Computed values

Formula; Space group; Case; Theory; Remark; Result
NiAl (nickel monoaluminide); Pm3̄m; stretched along [100] with all other stress components relaxed to a constant 2 GPa hydrostatic tension, stress and strain in excess of their hydrostatic values; DFT-r2SCAN; past the first instability in r2SCAN; "enthalpy per atom at 55% tensile strain relative to zero strain 663.0 meV/atom; enthalpy per atom at 57.5% tensile strain relative to zero strain 723.9 meV/atom; enthalpy per atom at 60% tensile strain relative to zero strain 785.2 meV/atom; enthalpy per atom at 62.5% tensile strain relative to zero strain 846.4 meV/atom; enthalpy per atom at 65% tensile strain relative to zero strain 907.1 meV/atom; enthalpy per atom at 67.5% tensile strain relative to zero strain 966.7 meV/atom"
AlAs (aluminum arsenide); F4̄3m; (111)[112̄] shear superimposed on a constant hydrostatic tensile stress of 2 GPa, other stress components relaxed, stress and strain relative to the hydrostatic state; DFT-r2SCAN; -; "strain enthalpy at 1.4% shear strain 0.5 meV/atom; strain enthalpy at 3.5% shear strain 3.2 meV/atom; strain enthalpy at 7% shear strain 12.2 meV/atom; strain enthalpy at 10.5% shear strain 26.5 meV/atom; strain enthalpy at 14% shear strain 45.4 meV/atom; strain enthalpy at 17.5% shear strain 68.3 meV/atom"
RuSi (ruthenium monosilicide); Pm3̄m; shear plane (110), shear direction [001], constant isotropic confining pressure 8 GPa, all other stresses relaxed, stress and strain zeroed after pressurization; DFT-r2SCAN; -; "strain enthalpy at 1.4% shear strain 0.7 meV/atom; strain enthalpy at 3.5% shear strain 4.3 meV/atom; strain enthalpy at 7% shear strain 18.6 meV/atom; strain enthalpy at 10.5% shear strain 43.3 meV/atom"